Calculations on a neutral Ru-on-Ti antisite in Ti2TaRu3 [P4/mmm] (supercell size: 24 atoms, reference: pure elements) with DFT (LDA) yield an E_form of 2.68 eV. Calculations on Ta2WMoP4 [Amm2] with r2SCAN+D3(BJ) yield a N(E) within ~0.4 eV of EF of 0.326 states/eV per atom. Calculations on AsP2N5 [Cm] with DFT-PBEsol yield a longitudinal sound velocity vl (polycrystalline) of 7.384 km/s, a transverse wave speed cT in a polycrystalline solid of 4.636 km/s and an elastic Debye temperature θD of 702.5 K. With r2SCAN+rVV10, we obtain for B on the C site in Zr2CSn MAX phase (substituted fraction x = 1/8) (remark: doubtful: it includes the strain energy of another functional's geometry) a substitution energy of 0.80 eV. Calculations on hcp iridium [P63/mmc] with DFT-PBE yield a N(E) within ~0.2 eV of EF of 1.230 states/eV per atom and a ⟨vF⟩ of 5.099 10⁵ m/s. Calculations on a sheet of 1T-VTe2 [P-3m1] (2 layers) with DFT (LDA) yield a net magnetic moment μ of 0.19 Bohr magnetons per atom. With DFT-PBE, we obtain for In4P2AsSb [R3m] a bulk modulus B of 49 GPa. Calculations on a (0001) film of HfTi3 (about 9 Å thick) with DFT-PBEsol yield a cell parameter a of 5.959 Å, an average nearest-neighbor distance of 2.751 Å and a vertical height h between the lowest and highest atoms of 6.876 Å. Calculations on V2TaNbO8 [C222] with DFT-r2SCAN yield an average distance from Ta to its 6 nearest neighbors of 1.983 Å. Calculations on Zn2SiGeP4 [I-4] with TASK yield an effective mass of electrons of 0.46 m_0. Calculations on a (0001) slab of aluminum (Al) (t ≈ 7 Å, outermost Al atoms replaced with Co) with DFT-PBEsol (remark: doubtful) yield a N(E) within ~0.2 eV of EF of 1.664 states/eV per atom and a largest single-site spin moment (m_max) of 0.878 Bohr magnetons. With DFT-PBE, we obtain for LaAuO2 (11-20) [R-3m] (7.8 Å thick) (remark: doubtful) a minimum distance between any two atoms of 2.008 Å. With PBE+D3(BJ), we obtain for a sheet of BiTaS2Se2 [Cm] (1 layer) a N(E) within ~0.2 eV of EF of 0.264 states/eV per atom. With DFT-PBEsol, we obtain for TaAsP (010) [C2/m] (6.7 Å thick) an electron work function of 4.67 eV. Calculations on CdZn4Te5 [R3m] with DFT-PBEsol yield an enthalpy of formation of -0.37 eV atom⁻¹. With DFT (LDA), we obtain for Si3GeO8 [P3m1] an enthalpy of formation of -2.74 eV atom⁻¹.